First-principles data

At the scalar-relativistic r²SCAN level, a neutral F atom interacting with a neutral Os atom in vacuum (lowest electronic state found, the interaction energy over the bare nuclei's repulsion) (remark: not checked against measurements; lacks spin-orbit coupling, which matters here) shows a screening function (0.8 Å apart) of 0.0137, a screening function (0.9 Å apart) of 0.00899, a screening function (1 Å apart) of 0.00584, a screening function (1.1 Å apart) of 0.00364, a screening function (1.2 Å apart) of 0.00209 and a screening function (1.3 Å apart) of 0.00104. According to scalar-relativistic r²SCAN, an isolated pair of neutral S and Ca atoms (lowest electronic state found, the interaction energy over the bare nuclei's repulsion) (remark: not checked against measurements) has a screening function (0.15 Å apart) of 0.363, a screening function (0.2 Å apart) of 0.278, a screening function (0.25 Å apart) of 0.221, a screening function (0.3 Å apart) of 0.182, a screening function (0.35 Å apart) of 0.147 and a screening function (0.4 Å apart) of 0.118.